DFT results

At the PET-MAD-S 1.6 (machine-learned potential) level, triclinic ZnSnGePAs (P1) shows a V/N of 21.9 Å^3/atom. According to DFT (PBEsol), tetragonal Mo-Rh compound MoRh (P4/mmm) has a density of electronic states g(E) within roughly 0.4 eV on either side of the Fermi level of 0.618 states/eV per atom. According to PBEsol+DMFT, a two-dimensional (2D) nanosheet of cobalt selenide CoSe has a calculated energy gap of 0.00 eV. According to BEEF-vdW, tetragonal W-Pd compound WPd₄ (I4/m) has a ΔEf of -0.05 eV atom⁻¹.